When Nb₃W₆Ta₂Mo in Immm, #71 (at 3 GPa) is calculated with optB86b-vdW, the electronic density of states near the Fermi level (within about 0.4 eV) is 0.572 states/eV per atom.
We ran DFT (PBEsol) on BaSnCuSe3 in P21/m (-2% biaxial strain in the (010) plane) and found that its electronic density of states near the Fermi level (within about 0.4 eV) is 0.400 states/eV per atom, its strain energy is 3.799 meV per atom and its direction-averaged in-plane stress σip (positive for tension) is -1.333 GPa.
We ran HSE06 hybrid DFT on Sc₂AsSb in R-3m, #166 (P2/m order with 50% unlike pairs) and found that its electronic density of states near the Fermi level (within about 0.4 eV) is 0.123 states/eV per atom.
When Si8C2SnGe5 in Fmm2 (+2.25% shear strain between [100] and [010]) is calculated with r2SCAN meta-GGA, the electronic density of states near the Fermi level (within about 0.4 eV) is 0.098 states/eV per atom, the strain energy is 1.472 meV per atom and the shear component of the stress tensor is 1.125 GPa.
We ran SG4 on AgSbTe in Pnma, #62 and found that its electronic density of states near the Fermi level (within about 0.4 eV) is 0.162 states/eV per atom.
When Sc₅BSn₃ in P6₃/mcm, #193 is calculated with r2SCAN meta-GGA, the electronic density of states near the Fermi level (within about 0.4 eV) is 0.703 states/eV per atom.
We ran TM on SrRuO3 in Pnma (+2.25% shear strain between [100] and [010]) and found that its electronic density of states near the Fermi level (within about 0.4 eV) is 0.859 states/eV per atom.
When WNb₃S₇Te in Pm, #6 (-2.4% biaxial strain in the (001) plane) is calculated with rev-vdW-DF2, the electronic density of states near the Fermi level (within about 0.4 eV) is 0.654 states/eV per atom, the strain energy is 16.65 meV per atom and the direction-averaged in-plane stress σip (positive for tension) is -5.131 GPa.
When Sc₃SnN₂ in P6₃/mmc, #194 (at 6 GPa) is calculated with TPSS, the electronic density of states near the Fermi level (within about 0.4 eV) is 0.239 states/eV per atom.
When Ba₂InTe₄ in P2₁/m, #11 (+3% biaxial strain in the (001) plane) is calculated with r2SCAN meta-GGA, the electronic density of states near the Fermi level (within about 0.4 eV) is 0.106 states/eV per atom, the strain energy is 10.47 meV per atom and the direction-averaged in-plane stress σip (positive for tension) is 1.438 GPa.
We ran r2SCAN meta-GGA on Ti₃TaC₃ in Cmcm, #63 (+1.6% biaxial strain in the (010) plane, other dimensions held) and found that its electronic density of states near the Fermi level (within about 0.4 eV) is 0.362 states/eV per atom and its direction-averaged in-plane stress σip (positive for tension) is 8.480 GPa.
We ran r2SCAN+SOC on VMo3B4 in Pm and found that its electronic density of states near the Fermi level (within about 0.4 eV) is 0.476 states/eV per atom.